DFT results

Calculations on CaSiP2O8 (space group No. 12) with DFT (PBEsol) yield a bulk modulus of 95 GPa. Calculations on Ti3Mo2Si2C7 (space group No. 160) with DFT (PBEsol) yield a bulk modulus of 201 GPa. With DFT (PBEsol), we obtain for Ru5Rh3 (space group No. 38) a bulk modulus of 330 GPa. Calculations on OsPdP (space group F-43m) with PET-OMat-S (machine-learned potential) yield a bulk modulus of 223 GPa. Calculations on IrIn2 (space group No. 123) with AM05 yield a bulk modulus of 112 GPa. With DFT (PBEsol), we obtain for tellurium(IV) oxide (space group No. 43) (remark: doubtful: it relaxed to a cell whose proportions differ from the given one's by over 8%) a bulk modulus of 37 GPa. When TeO2 (paratellurite, P41212) is measured, the bulk modulus is 43.7 GPa (298 K, adiabatic). With r2SCAN meta-GGA, we obtain for W3Ru (space group No. 223) a bulk modulus of 322 GPa. With PET-OMAD-S (machine-learned potential), we obtain for ZrSi2O6 (space group No. 162) a bulk modulus of 248 GPa.